Relaxed structures from a DFT study of the reaction H2* → 2 H* on Al-terminated θ-CuAl2(001) precovered with 21.9 H per nm²

They can include metastable forms and reference structures, such as a clean host or a free molecule. Learned potentials proposed many of the starting structures, and made any amorphous part.

A slab (Al64Cu24H32), relaxed in rev-vdW-DF2 with the first 48 atoms held:
120
Lattice="12.0884 0 0 0 12.0884 0 0 0 22.5" pbc="T T F"
Al 3.979 0.957 6
Al 10.023 0.957 6
Al 0.957 2.065 6
Al 7.001 2.065 6
Al 5.088 3.979 6
Al 11.132 3.979 6
Al 2.065 5.088 6
Al 8.11 5.088 6
Al 3.979 7.001 6
Al 10.023 7.001 6
Al 0.957 8.11 6
Al 7.001 8.11 6
Al 5.088 10.023 6
Al 11.132 10.023 6
Al 2.065 11.132 6
Al 8.11 11.132 6
Cu 0 0 7.218
Cu 6.044 0 7.218
Cu 3.022 3.022 7.218
Cu 9.066 3.022 7.218
Cu 0 6.044 7.218
Cu 6.044 6.044 7.218
Cu 3.022 9.066 7.218
Cu 9.066 9.066 7.218
Al 2.065 0.957 8.435
Al 8.11 0.957 8.435
Al 5.088 2.065 8.435
Al 11.132 2.065 8.435
Al 0.957 3.979 8.435
Al 7.001 3.979 8.435
Al 3.979 5.088 8.435
Al 10.023 5.088 8.435
Al 2.065 7.001 8.435
Al 8.11 7.001 8.435
Al 5.088 8.11 8.435
Al 11.132 8.11 8.435
Al 0.957 10.023 8.435
Al 7.001 10.023 8.435
Al 3.979 11.132 8.435
Al 10.023 11.132 8.435
Cu 0 0 9.653
Cu 6.044 0 9.653
Cu 3.022 3.022 9.653
Cu 9.066 3.022 9.653
Cu 0 6.044 9.653
Cu 6.044 6.044 9.653
Cu 3.022 9.066 9.653
Cu 9.066 9.066 9.653
Al 11.075 4.037 10.719
Al 10.253 1.116 10.948
Al 4.91 4.156 10.91
Al 10.223 7.183 10.949
Al 4.225 1.187 10.973
Al 1.222 1.792 10.97
Al 7.26 1.77 10.962
Al 7.818 4.803 11.001
Al 1.857 4.864 10.961
Al 4.21 7.261 10.97
Al 1.201 7.879 10.953
Al 7.222 7.875 10.962
Al 10.897 10.24 10.974
Al 4.83 10.278 10.984
Al 7.841 10.849 10.99
Al 1.815 10.889 10.977
H 2.999 0.023 11.2
H 0.009 9.065 11.212
H 6.044 9.088 11.189
H 9.025 12.065 11.217
H 6.181 3.075 11.277
H 3.003 6.082 11.272
H 0.078 2.979 11.404
H 9.082 5.924 11.433
Cu 9.152 2.934 12.186
Cu 3.026 3.016 12.235
Cu 0.021 6.052 12.217
Cu 5.999 6.077 12.235
Cu 9.069 9.034 12.247
Cu 3.012 9.092 12.253
Cu 6.047 12.087 12.26
Cu 12.084 12.084 12.255
H 8.111 4.045 12.719
Al 10.138 4.978 13.074
Al 4.02 4.92 13.35
H 3.041 0.032 13.612
Al 1.796 1.232 13.59
Al 7.864 1.21 13.586
Al 4.847 1.833 13.555
Al 10.87 1.79 13.586
H 6.167 2.976 13.554
Al 1.159 4.252 13.563
Al 7.832 7.268 13.556
Al 1.726 7.359 13.577
Al 4.787 7.902 13.584
Al 10.859 7.862 13.587
H 0.065 9.011 13.572
H 6.076 9.044 13.575
Al 1.215 10.32 13.587
Al 7.269 10.284 13.596
Al 4.241 10.889 13.584
Al 10.287 10.853 13.568
H 9.057 12.048 13.608
H 12.082 3.014 13.695
H 3.011 6.172 13.745
H 9.018 5.953 13.864
Al 6.512 4.556 14.104
H 4.839 4.554 14.792
H 10.508 1.458 15.102
H 1.477 1.584 15.108
H 4.514 1.561 15.089
H 7.559 1.594 15.097
H 1.567 4.618 15.064
H 4.544 7.487 15.101
H 10.549 7.471 15.098
H 1.418 7.61 15.118
H 7.48 7.591 15.078
H 4.621 10.5 15.081
H 10.683 10.456 15.06
H 7.628 10.623 15.108
H 1.581 10.655 15.099
H 7.499 4.575 15.339
